| Crystal | Symmetry | Method | Volume [Å³ per atom] |
|---|---|---|---|
| In1 Pd2 Ti1 | No. 225 | rev-vdW-DF2 | 16.4 |